Calculated properties

With DFT-LDA, we obtain for Cu3N [Pm-3m] a lowest optical-branch frequency at the BZ center (negative for an imaginary mode) of 91.03 cm⁻¹.
Calculations on GdScO3 [Pnma] (+3% uniaxial strain along [100], other dimensions held) with r²SCAN yield a calculated bandgap of 4.26 eV.
Calculations on CsScTe2 [R-3m] with DFT-LDA yield a lowest optical-branch frequency at the BZ center (negative for an imaginary mode) of 58.84 cm⁻¹.
Calculations on InGaTeS2 [Cmc21] with r2SCAN+D3(BJ) yield a mean atomic volume of 25.5 Å³/atom.